Q: What does DFT (PBE) give for BaSrHf2O6 (P4/mmm, tetragonal) (uniaxial strain ∥ [110]: +2%, transverse dimensions constant) (remark: doubtful: the cells may differ in a second way, such as a distortion that only some of them made, so their differences needn't come from the stated change)?
A: The mean nearest-neighbour distance is 2.252 Å, the minimum first-shell distance around Sr is 2.819 Å and the maximum first-shell Sr–neighbour separation r_max is 3.098 Å.

Q: What does DFT (PBEsol) give for ScYO3 (R3c, rhombohedral) (remark: without LO-TO splitting)?
A: The highest optical phonon frequency at Γ is 639 cm⁻¹.